Calculated properties

With harmonic transition-state theory on rev-vdW-DF2, we obtain for the decomposition of surface-bound MoO2I2 to surface-bound MoO2I and I on Mo(110) with 8.9 coadsorbed C atoms per nm² (1.12 nm² surface supercell) (remark: this method missed its lab check on clean surfaces' barriers; the layer has a lower arrangement that the search missed; the surface itself rearranges; the layer rearranges into a higher form than its reference, and a lower one may exist; may include a further rebuilding of the surface) a log10 of the reaction probability per collision from the gas (300 °C, if the layer doesn't block it) of 0.0.

With harmonic transition-state theory on RPBE//rev-vdW-DF2, we obtain for the reaction Ru(EtCp)(dmpd)* → Ru(dmpd)* + (EtCp)* on Ru(0001) precovered with 5.0 O per nm² (1.59 nm² cell, dmpd: 2,4-dimethylpentadienyl) (remark: the saddle is mainly another motion than the bond's breaking; may be too fast, as any rise to the separated fragments isn't counted) a log10 of the reaction probability per collision from the gas (300 °C, if the layer doesn't block it) of -25.8.

With harmonic transition-state theory on RPBE//rev-vdW-DF2, we obtain for scission of surface-bound Rh(CH2CHCH2)3 into surface-bound Rh(CH2CHCH2)2 and CH2CHCH2 on Rh(111) predosed with H to 5.1 atoms/nm² (1.57 nm² surface supercell) (remark: any barrier to entering the layer is left out; only an estimate, as no saddle converged; may be too fast, as any rise to the separated fragments isn't counted) a log10 of the reaction probability per collision from the gas (300 °C, if the layer doesn't block it) of -7.4.